Computed values

Crystal  Symmetry  Functional  Average volume per atom [Å^3/atom]
Pb$_{5}$Zr$_{2}$Ti$_{3}$O$_{15}$  Cm, no. 8  r2SCAN  13.6
CaPtTeO$_{6}$  P312, no. 149  r2SCAN  13.1
MgGaF5  C2221  r2SCAN  11.0
Na$_{4}$Bi$_{2}$O$_{5}$  P-1, no. 2  r2SCAN  15.6
GaSiO3  C2/c  r2SCAN  11.2
SrTiTeO6  P312  HSE06  13.9
YCo$_{2}$Ge$_{2}$  I4/mmm, no. 139  r2SCAN  15.8
Mg$_{4}$Zr$_{3}$  R-3m, no. 166  r2SCAN  23.1